First-principles data

PbBa4At4(001) slab (C2/m, monoclinic), 10.6 Å slab / TM / EA 2.78 eV
G-phase Al16Ni7Ti6, neutral missing Al atom (12-fold site), 29 atoms per supercell / v2-sregTM / density of states N(E) averaged over approximately E_F ± 0.4 eV 0.466 states/eV per atom
HfAgZn, (100) film, about 8 Å thick (on the ordered crystal's own axes), with Pd for the outermost Ag / DFT-r2SCAN / work function 4.03 eV
CsClF(110) slab (I4/mmm, tetragonal), 6.0 Å slab / DFT-PBEsol / calculated energy band gap 3.20 eV
delta-AuSn (P63/mmc) / HSEsol / density of states N(E) averaged over approximately E_F ± 0.4 eV 0.275 states/eV per atom
GaMn4Hf5 (P4/mmm, tetragonal) / HISS / magnetization M 0.71 μB per atom
AgPt2, thin (11-20)-oriented layer, roughly 12 Å in thickness, corresponding to a {110} face of the cubic parent / DFT-HSE06 / work function 4.90 eV
Ni6PtCo (P-6m2, hexagonal), neutral H in an interstitial position, 24 atoms per supercell / DFT-PBEsol / density of states N(E) averaged over approximately E_F ± 0.4 eV 1.437 states/eV per atom / spin polarization near the Fermi level -64.20 % / total spin magnetic moment of the cell 17.45 Bohr magnetons / highest spin moment of any atom 1.895 Bohr magnetons
Ru4Sc5ZrMg2 (I4/mmm, tetragonal) / DFT-r2SCAN / density of states N(E) averaged over approximately E_F ± 0.4 eV 0.466 states/eV per atom / energy of mixing ΔE_mix (reference states: MgSc3Ru2 and MgZr3Ru2, both in space group P4/mmm) -36.54 meV/atom
manganese(II) nitride (I4/mmm, tetragonal), Ca dopant on a Mn site (5-fold site), sublattice concentration 1/24 / DFT-HSE06 / total spin magnetic moment of the cell 3.939 Bohr magnetons / highest spin moment of any atom 3.801 Bohr magnetons
MgRuO4 (Pnc2), neutral Ru-on-Mg antisite, 24-atom cell, from the pure elements / TM (remark: doubtful: it includes the strain energy of another functional's geometry) / formation energy 2.21 eV
Co7Zr4Ge6 (Im-3m, cubic), Ir dopant on a Co site (6-fold site), sublattice concentration 1/14 / DFT-HSE06 / density of states N(E) averaged over approximately E_F ± 0.4 eV 0.380 states/eV per atom
Al2Ga4As3Sb3 (P3m1, trigonal), neutral missing Al atom (next to 3 As and 1 Sb), 36 atoms per supercell / HSE12s (remark: doubtful: the moment doesn't fit the electron count, so bands are partly filled on this k-mesh) / calculated E_LUMO − E_HOMO 0.000 eV / total spin magnetic moment of the cell 2 Bohr magnetons / highest spin moment of any atom 0.235 Bohr magnetons
CdMgSSe (Cm, monoclinic), Be dopant on a Mg site (next to 1 S and 3 Se), sublattice concentration 1/8 / DFT-HSE06 / ΔE_sub 1.24 eV
Ga4GeSb2Te (I-42m), (100) surface, 6.0 Å film / HISS / calculated minimum vertical band gap 0.815 eV
Cu2V, thin (101)-oriented layer, around 10 Å thick, {331} surface in the parent cubic setting, substitutional Au on the outermost Cu sites / DFT (LDA) / magnetization M 0.00 μB per atom
Au8Ag3 (C2/m) / DFT-r2SCAN / unit-cell edge length a 9.241 angstrom / length of lattice vector b 4.106 angstrom / c 10.48 angstrom / mass density 16.43 g cm⁻³ / nearest-neighbor distance averaged over all atoms 2.900 angstrom / β angle of the conventional unit cell 105.3 degrees
Pt2Sn2TiSe10 (P3m1, trigonal), Sb dopant on a Pt site (site 1 of 2), sublattice concentration 1/6 / r²SCAN+rVV10 / ΔE_sub 0.89 eV
Sn4AuRb3(100) slab (Pmmn, orthorhombic), 14.1 Å slab / DFT-HSE06 / nearest-neighbor distance averaged over all atoms 3.070 angstrom / height difference between the highest and lowest nuclei in the film 13.63 angstrom / shortest nearest-neighbor distance 2.794 angstrom
Au4Rh, thin (101)-oriented layer, roughly 10 Å in thickness, corresponding to a {531} face of the cubic parent / DFT-PBEsol (remark: doubtful) / density of states N(E) averaged over approximately E_F ± 0.2 eV 0.848 states/eV per atom
MoVS3Te (P-6m2) / HSE06+D3(BJ) / density of states N(E) averaged over approximately E_F ± 0.4 eV 0.140 states/eV per atom / spin polarization near the Fermi level 31.40 % / highest spin moment of any atom 1.206 Bohr magnetons
NbScGe, thin (001)-oriented layer, ~7 Å thick, indexed on the ordered crystal's axes / BEEF-vdW / density of states N(E) averaged over approximately E_F ± 0.2 eV 1.069 states/eV per atom
AuMnO3 (P2_1/m, monoclinic) / DFT-PBEsol (remark: not the ground state) / E_form -0.88 eV/atom
Cd3S2Te(10-10) slab (P6_3mc, hexagonal), 3.7 Å slab / DFT (LDA) / valence band maximum below the vacuum level 5.44 eV
NbNi2Si2 (I4/mmm) / rMS-RPBEl / density of states N(E) averaged over approximately E_F ± 0.2 eV 0.554 states/eV per atom
GaAgLa4 (P4/mcc, tetragonal), Ca dopant on a La site, sublattice concentration 1/16 / PET-MAD-S 1.6 (machine-learned potential) (remark: doubtful: it relaxed to a cell whose proportions differ from the given one's by over 8%) / ΔE_sub -0.02 eV
BiGa3Pt4Sr2 (C222, orthorhombic), Zn dopant on a Ga site (4-fold site), sublattice concentration 1/9 / DFT-PBEsol / ΔE_sub 0.24 eV
CaSr4Ba(110) slab (P4/mmm, tetragonal), 13.3 Å slab / rev-vdW-DF2 (remark: doubtful: it includes the strain energy of another functional's geometry) / surface energy σ 0.42 J m-2
CdAg2SiS2Se2(110) slab (Fmm2, orthorhombic), 11.3 Å slab / DFT-PBEsol / EA 4.91 eV
CoYSb2(101) slab (P4/nmm, tetragonal), 7.8 Å slab / DFT (LDA) (remark: doubtful: it includes the strain energy of another functional's geometry) / surface energy σ 1.07 J m-2
MoO2 (Fm-3m), (110) surface, 8.7 Å film / DFT-PBEsol (remark: doubtful: two programs disagree under PBEsol) / surface energy σ 1.71 J m-2
NaH4O2I (P-1, triclinic), Cl dopant on an I site, sublattice concentration 1/6 / DFT-PBEsol / ΔE_sub -0.61 eV